DFT results

NbS₂Se₂W [Cm], neutral S-on-Se antisite defect (site 1 of 4), supercell of 24 atoms | HISS | density of states within about 0.4 eV of the Fermi level 0.273 states/eV per atom
CuRbS₃U [Cmcm] | PBEsol+SOC | density of states within about 0.4 eV of the Fermi level 0.846 states/eV per atom | largest spin moment on one atom 1.626 μB | largest orbital moment on one atom, in size 2.256 μB